Calculations on orthorhombic RuB2 with HISS (remark: without LO-TO splitting) yield a highest optical phonon frequency at Γ of 878 cm⁻¹.